{"compound": "Al1 Cd1 Sb1 Se1", "space_group": "R3m, No. 160", "system": "-3% biaxial strain in the (0001) plane", "method": "GGA-PBEsol", "remark": "without LO-TO splitting", "highest phonon wavenumber at q = 0 (without LO–TO splitting) [cm⁻¹]": 348}
{"compound": "Li4H2O2BrCl", "space_group": "Pm", "method": "r2SCAN meta-GGA", "remark": "without LO-TO splitting", "highest phonon wavenumber at q = 0 (without LO–TO splitting) [cm⁻¹]": 3740}